InCrCl6 (space group C2) by r2SCAN+U+rVV10 → elastic constant C$_{46}$ -0.9 GPa
C$_{14}$H$_9$F$_3$N$_4$O (space group P$\bar{1}$, #2) by r2SCAN+rVV10 → splitting of the top two valence bands 0.16 eV
TiCrAs (space group P-62m) by DFT-r2SCAN → Cr NQCC (absolute value) 6.40 MHz, maximum chromium nuclear quadrupole resonance (NQR) frequency 3.21 MHz
GeIrSe (space group P2$_1$, #4) by DFT-r2SCAN → energy above the hull (EAH) 43 meV atom⁻¹, atomisation energy per atom 4.97 eV per atom, mass density 10.55 g cm⁻³, SOC-corrected formation energy -0.449 eV per atom
MgIn$_6$Ga$_2$ (space group Immm, #71) by DFT-r2SCAN → E$_{form}$ 0.02 eV per atom
In$_2$VF$_4$ (space group Pbam, #55) by r2SCAN+U → In 5s projected DOS at the Fermi level (states/eV per In atom) 0.013, In 5p projected DOS at the Fermi level (states/eV per In atom) 0.030, V 3d projected DOS at the Fermi level (states/eV per V atom) 0.041, F 2p projected DOS at the Fermi level (states/eV per F atom) 0.004
MoMn$_3$Ga$_2$C$_2$ (space group P3m1, #156) by DFT-r2SCAN → electric field gradient (EFG) V$_{zz}$ at molybdenum nuclei 2.09 ×10²¹ V/m², molybdenum electric field gradient (EFG) asymmetry parameter 0.00, Mo NQCC (absolute value) 1.11 MHz, maximum molybdenum nuclear quadrupole resonance (NQR) frequency 0.334 MHz
SrCu$_4$Sb$_2$ (space group R$\bar{3}$m, #166) by DFT-r2SCAN → interband part of Im ε(ω) at a photon energy of 3 eV 14, interband part of Im ε(ω) at a photon energy of 5 eV 7.8